Calculated properties

SevenNet-l3i5 (machine-learned potential) run on Co3GaAlIn2 in C2/m finished: transverse speed of sound in a polycrystal = 2.418 km/s, elastic Debye temperature = 326.1 K
r2SCAN run on Mg3Pt12Au in P4/mmm, Li substituting for Mg (site 1 of 2), 1 in 6 finished: density of states within about 0.4 eV of the Fermi level = 0.764 states/eV per atom
PBEsol run on Fe6Sn in C2/m finished: volume = 12.3 Å³/atom
r²SCAN+SOC run on Ti2VMo2 in R-3m, (0001)-oriented surface, 13.5-Å-thick slab (remark: doubtful: it includes the strain energy of another functional's geometry) finished: surface energy = 2.48 J/m2